First-principles data

r2SCAN molecular dynamics gives the recoil ejection of Mo from the surface of initially bare Mo(100), then modified (added N: 10.1 per nm²) (kick along the outward normal to the Mo atom, which has 9 Mo-Mo and 4 Mo-N bonds to the surface and lies 0.25 Å below the highest atom, 0.79 nm² cell at 0 K, one trajectory after a recoil of 7.634 eV) an outward z-displacement of Mo at time 176.58 fs of 3.52 Å and an outward z-displacement of Mo at time 227.11 fs of 4.00 Å.